Computed values

orthorhombic SnSiO₄ in Cmmm, neutral vacancy on the O sublattice (4-fold site), biaxially strained by +1.5% in the (010) plane (tetragonal {110}), cell of 24 atoms, relative to the elemental phases by DFT-LDA (remark: doubtful: it includes the strain energy of another functional's geometry) -> defect formation energy 3.99 eV
rhombohedral Mg₃ZnSn₂Si₂O₁₂ in R3 by rigid-ion Morse (force field) -> polycrystalline shear modulus in the Voigt-Reuss-Hill approximation 70.71 GPa, Young's modulus E in the Hill approximation 184.7 GPa, C11 325.4 GPa, C12 139.0 GPa, C13 70.75 GPa, C33 246.6 GPa
r-boron nitride in R3m, two-dimensional (2D) nanosheet, 4 layers thick by HSE06 hybrid DFT (remark: doubtful) -> electron affinity 1.32 eV [experiment: BN (cubic, F-43m): electron affinity = -0.3 eV]
alpha-stannous sulfide in Pnma by DFT-LDA (remark: doubtful: it includes the strain energy of another functional's geometry) -> E_form -0.51 eV per atom [experiment: formation enthalpy = -100 kJ/mol (298 K)]